Formula & Space group & Case & Method & Remark & E_form [eV] \\
\hline
Sr2Pt3AgSn4 & P-4m2, no. 115 & neutral vacancy on the Sn sublattice (VSn) (site 3 of 3), 30-atom supercell, referenced to the pure elements & HSE06 & doubtful: it includes the strain energy of another functional's geometry & 1.4 \\
Mn2Ni3Ge & R-3m & neutral O interstitial, 24-atom cell, from the pure elements & HSE06 & doubtful: it includes the strain energy of another functional's geometry & -0.2 \\
HfWO5 & Pm, no. 6 & neutral vacancy on the W sublattice (VW) (site 2 of 2), 28-atom supercell, referenced to the pure elements & r²SCAN & - & 16.0 \\
K2Cu3Se4O12 & P-1, no. 2 & neutral vacancy on the O sublattice (VO) (site 3 of 6), 42-atom supercell, referenced to the pure elements & r2SCAN+D4 & doubtful: it includes the strain energy of another functional's geometry & 2.2 \\
Ti2NbAl9 & I4/mmm, no. 139 & neutral Nb-on-Ti antisite defect (NbTi), 48-atom supercell, referenced to the pure elements & PET-MAD-S 1.6 (machine-learned potential) & - & -0.1 \\
Cd4HgS2Se3 & P1 & neutral Hg interstitial, 30-atom cell, from the pure elements & r²SCAN & - & 2.1 \\
ordered Hf0.2Ti0.8Te2 & P-3m1, no. 164 & neutral vacancy on the Ti sublattice (VTi) (site 1 of 2), 45-atom supercell, referenced to the pure elements & HSE06+D3(BJ) & doubtful: it includes the strain energy of another functional's geometry & 4.8 \\
TiNbC & R-3m & neutral Ti vacancy, 24-atom cell, from the pure elements & PET-MAD-S 1.6 (machine-learned potential) & - & 4.7 \\
CdHgZn2S4 & I-4 & neutral Hg-on-Cd antisite, 32-atom cell, from the pure elements & r²SCAN & - & 1.2 \\
ordered PbSe0.5Te0.5 & Pmmn, no. 59 & neutral native Pb interstitial (Pb_i), 32-atom supercell, referenced to the pure elements & r2SCAN+rVV10+SOC & doubtful: it includes the strain energy of another functional's geometry & 1.5 \\
ZrTa3V8 & P3m1, no. 156 & neutral vacancy on the vanadium sublattice (v_V) (site 3 of 4), 36-atom supercell, referenced to the pure elements & r²SCAN & - & 2.5 \\
Ti2NbPd9 & P4/mmm, no. 123 & neutral vacancy on the Pd sublattice (VPd) (site 3 of 4), 48-atom supercell, referenced to the pure elements & r2SCAN+SOC & doubtful: it includes the strain energy of another functional's geometry & 2.2 \\